[r²SCAN with semicore states] InGaZnO4 in a low-density amorphous state at 5.53 g/cm³, O atom (bonded to 1 Ga and 2 Zn at 1.83 to 1.94 Å), undefected host, quenched structure no. 6 (remark: such values missed their lab check; a learned potential made the glass): C_Q(¹⁷O) = 4.51 MHz